Simulation summary

interstitial Sn in a-SiCN:H with 21 at.% H, charge +1, Fermi level at mid-gap, mean over cells' lowest sites | r2SCAN+rVV10 on r2SCAN geometries (remark: not checked against measurements; the glass is a bond-switching model; the guest binds to a flaw of the glass in some cells; the glass settled further in some cells; charge or spin leaves the guest in some cells) | dissolution energy relative to bulk Sn: 2.21 eV | incorporation energy relative to an isolated Sn atom: -1.18 eV
zinc blende aluminum phosphide, Sc$_\text{Al}$ defect, in the growth that favours it most, with chemical potentials relative to the elements of -3.39 eV for Sc and -1.49 eV for Al | r2SCAN with HSE06 band edges (remark: not checked against measurements) | formation energy at the VBM for charge state 0: 1.59 eV | formation energy with the Fermi level at midgap: 1.59 eV
zinc-blende BP in F-43m, Cu on B's site, charge -2, no free-carrier scattering, 1e20 defects/cm³ | PBEsol (partly with r2SCAN force constants) + T-matrix and Boltzmann transport (remark: the same calculation in r2SCAN missed its lab check on dopants that give free carriers; from a small supercell, whose images affect the defect strongly) | lattice thermal conductivity at room temperature with a boundary scattering length of 20 nm: 25.5 W/m·K | lattice thermal conductivity at room temperature with a boundary scattering length of 100 nm: 54.3 W/m·K | lattice thermal conductivity at room temperature with a boundary scattering length of 1000 nm: 89.1 W/m·K
surface reaction Mo(C$_6$H$_6$)(CO)$_3$(ads) → Mo(C$_6$H$_6$)(CO)$_2$(ads) + CO(ads) on C$_6$H$_6$-covered Mo(110) (1.7 C$_6$H$_6$ per nm²), 1.75 nm² cell | RPBE//rev-vdW-DF2 (remark: the barrier may be too high, as the path starts above the reactants' lowest state; the clean surface's value is doubtful) | transition-state destabilization relative to the clean surface, both energies referenced to the gas (positive = less stable): 0.56 eV